Formula & Symmetry & Theory & Result \\
\hline
triclinic C₃H₄ON₂S & P1̄, No. 2 & r2SCAN+rVV10 & nitrogen 2p occupation number per atom 3.7; occupied N 2p band center relative to the valence band maximum -6.44 eV; sulfur 3p occupation number per atom 4.4; occupied S 3p band center relative to the valence band maximum -1.49 eV \\
monoclinic BiCu₂RuO₆ & C2/c, No. 15 & r2SCAN+U & average Bader volume of Bi 22.5 Å3; average Bader volume of Cu 11.0 Å3; average Bader volume of Ru 9.8 Å3; average Bader volume of O 12.3 Å3 \\